{"formula": "otherwise H-covered Si(001)-2×1 with unrebonded SB steps", "case": "reaction SiCl4(g) → SiCl3* + Cl* (dissociative adsorption) at two neighbouring atoms of a step's edge (bare Si and bare Si), 4.73 nm² cell", "xc": "r2SCAN+rVV10", "Si–Si distance for the bond formed in the reaction, in the product [Å]": 2.36, "Cl-Si bond length of the newly formed bond in the product [Å]": 2.09}